First-principles data

DFT-r2SCAN gives AgCaLaSi3 (Fmmm, no. 69) an interband ε2 (0.5 eV) of 18, an interband ε2 (0.75 eV) of 19, an interband ε2 (1 eV) of 16, an interband ε2 (1.25 eV) of 15, an interband ε2 (1.5 eV) of 15 and an interband ε2 (2 eV) of 14.
DFT-HSE06 gives BiCrMg2O6 (Cmcm, no. 63) a sizes of the largest moments within atomic spheres (Cr) of 0.77 μB.
DFT-r2SCAN gives AuNa3O2 (P4_2/mnm, no. 136) a mean Bader basin volume (Na) of 9.5 Å³, a mean Bader basin volume (Au) of 39.4 Å³ and a mean Bader basin volume (O) of 17.5 Å³.
r²SCAN+rVV10 gives Sb2Zn (P4_32_12, no. 96) a hole mass (in the ab plane) of 0.68 m_e and a hole mass (along c) of 0.56 m_e.
DFT-r2SCAN gives Ag6F12Y (R-3, no. 148) a states at the Fermi level per eV per atom of its element (Ag 4d) of 0.60, a states at the Fermi level per eV per atom of its element (Y 4d) of 0.016 and a states at the Fermi level per eV per atom of its element (F 2p) of 0.13.
DFT-r2SCAN predicts that CoHPuSb (P3m1, no. 156) has a magnetic moment of 0.0 μB/atom.
DFT-r2SCAN gives Zr3IrPt2Al3 (P-62m) a field gradient Vzz (Zr) of -3.72 ×10²¹ V/m², a field gradient's asymmetry (Zr) of 0.70, a quadrupole coupling size (Zr) of 15.8 MHz, a highest NQR line (Zr) of 4.40 MHz, a field gradient Vzz (Al) of -1.38 ×10²¹ V/m² and a field gradient's asymmetry (Al) of 0.72.
r²SCAN+rVV10 predicts that Ni(BrO4)2·6H2O (P-3, no. 147) has an elastic constant (C11) of 35.1 GPa, an elastic constant (C12) of 21.6 GPa, an elastic constant (C13) of 19.3 GPa, an elastic constant (C33) of 36.0 GPa, an elastic constant (C44) of 15.4 GPa and an elastic constant (C14) of -0.2 GPa.
r²SCAN+rVV10 shifted to the HSE06 gap predicts that Cl3Cs2O2Rb5 (I4/mmm, no. 139) has a refractive index at 589 nm (across c) of 1.65 and a refractive index at 589 nm (along c) of 1.76.
DFT-r2SCAN gives CaPdGa (Pnma) a mean Bader charge (Ca) of 1.37 e, a mean Bader charge (Pd) of -1.24 e and a mean Bader charge (Ga) of -0.13 e.
DFT-HSE06 predicts that Cd2GeO4 (Fddd, no. 70) has a calculated least direct gap of 2.86 eV and a calculated band gap with spin-orbit coupling of 2.67 eV. In experiments on Cd2GeO4 (amorphous), the optical gap is 3.4 eV.
DFT-r2SCAN gives AgCaSi3Yb (Fmmm, no. 69) a field gradient Vzz (Ca) of 0.14 ×10²¹ V/m², a field gradient's asymmetry (Ca) of 0.37, a quadrupole coupling size (Ca) of 0.136 MHz, a highest NQR line (Ca) of 0.029 MHz, a field gradient Vzz (Ag) of 14.2 ×10²¹ V/m² and a field gradient's asymmetry (Ag) of 0.01.
r²SCAN+U gives tetragonal BiCoO3 (P4mm, no. 99) a mean Bader charge (Bi) of 1.95 e, a mean Bader charge (Co) of 1.64 e and a mean Bader charge (O) of -1.20 e.
DFT-r2SCAN gives Ga3InSr2Zn4 (P-4m2, no. 115) a nearest neighbours (Zn–Ga) of 2.51 Å, a nearest neighbours (Zn–In) of 2.70 Å and a nearest neighbours (Sr–Ga) of 3.34 Å.
r²SCAN+rVV10 predicts that CaSr2Te4Y (P2/m, no. 10) has a resistivity times mean free path along worst axis of 39.6 ×10⁻¹⁶ Ω m².
DFT-r2SCAN predicts that Ca5O14V3 (P6_3/m, no. 176) has a density of 3.29 g/cm³.
r²SCAN+rVV10 predicts that AgNO2 (Imm2) has a distance to the next valence band of 0.90 eV.
DFT-r2SCAN gives BiGaO6Pt (P-31c, no. 163) a bulk over shear modulus of 1.78, a longitudinal sound speed of 5.37 km/s, a transverse sound speed of 3.04 km/s, a mean sound speed of 3.38 km/s, a Debye temperature of 446 K and a minimum lattice thermal conductivity of 1.3 W/(m K).
DFT-r2SCAN predicts that Al2TeO6 (P42/mnm) has a shear modulus of 147 GPa, a Young's modulus of 362 GPa, a Poisson ratio of 0.23, a density of 5.32 g/cm³, a hydrostatic bulk modulus of 225 GPa and a universal anisotropy index of 0.76.
DFT-HSE06 gives B6Ba7O18Pt (R-3, no. 148) a calculated band gap of 4.3 eV.
DFT-r2SCAN predicts that Al2NbTi9 (P4/mmm, no. 123) has a mean Bader charge (Ti) of 0.49 e, a mean Bader charge (Nb) of -1.65 e and a mean Bader charge (Al) of -1.38 e.
DFT-r2SCAN predicts that Fr3SeF7 (P4/mbm) has a nearest neighbours (Se–F) of 1.94 Å and a nearest neighbours (Fr–F) of 3.05 Å.
DFT-r2SCAN predicts that CuPd6Ti (P4/mmm, no. 123) has a field gradient Vzz (Ti) of -1.17 ×10²¹ V/m², a field gradient's asymmetry (Ti) of 0.00, a quadrupole coupling size (Ti) of 6.98 MHz, a highest NQR line (Ti) of 1.50 MHz, a field gradient Vzz (Cu) of -0.23 ×10²¹ V/m² and a field gradient's asymmetry (Cu) of 0.00.
DFT-r2SCAN predicts that Al2GaS6Sc (C2/c, no. 15) has a hole mass (at 18° from a) of 0.62 m_e, a hole mass (at 18° from the normal to the ab plane) of 2.5 m_e and a hole mass (along b) of 9.3 m_e.
DFT-r2SCAN predicts that Li2NaS6Sb3 (C2/m, no. 12) has a calculated least direct gap with spin-orbit coupling of 1.23 eV.
r²SCAN+rVV10 gives AsBaCdPSr (Cmc2_1, no. 36) a bulk over shear modulus of 1.62, a longitudinal sound speed of 4.05 km/s, a transverse sound speed of 2.36 km/s, a mean sound speed of 2.61 km/s, a Debye temperature of 253 K and a minimum lattice thermal conductivity of 0.51 W/(m K).
DFT-r2SCAN predicts that Hf6N5 (C2/m, no. 12) has an absorption of a small sphere in water (400 to 700 nm) of 18 μm²/μm³ and an absorption of a small sphere in water (700 to 1350 nm) of 4.1 μm²/μm³.
DFT-r2SCAN gives Au7Sb (C2/m, no. 12) a states at the Fermi level per eV per atom of its element (Au 5d) of 0.083, a states at the Fermi level per eV per atom of its element (Sb 5s) of 0.046 and a states at the Fermi level per eV per atom of its element (Sb 5p) of 0.49.
DFT-r2SCAN gives SrAu2O4 (I41/a) an electrons per atom (filled shells, Au 5d) of 8.8, a band centre from the valence band top (filled shells, Au 5d) of -3.89 eV, an electrons per atom (filled shells, O 2p) of 5.0 and a band centre from the valence band top (filled shells, O 2p) of -2.84 eV.
r²SCAN+rVV10 predicts that MnSe5Sn4 (I4, no. 79) has a bulk over shear modulus of 1.78, a longitudinal sound speed of 3.36 km/s, a transverse sound speed of 1.91 km/s, a mean sound speed of 2.12 km/s, a Debye temperature of 213 K and a minimum lattice thermal conductivity of 0.46 W/(m K).
DFT-r2SCAN predicts that Ni3Pd2V2 (C2/m, no. 12) has an elastic constant (C44) of 124 GPa, an elastic constant (C55) of 78.5 GPa, an elastic constant (C66) of 127 GPa, an elastic constant (C15) of -28.3 GPa, an elastic constant (C25) of 0.9 GPa and an elastic constant (C35) of 23.0 GPa.
DFT-r2SCAN predicts that AlIrO4 (Cmmm, no. 65) has a states at the Fermi level per eV per atom of its element (Al 3p) of 0.005, a states at the Fermi level per eV per atom of its element (Ir 5d) of 0.10 and a states at the Fermi level per eV per atom of its element (O 2p) of 0.022.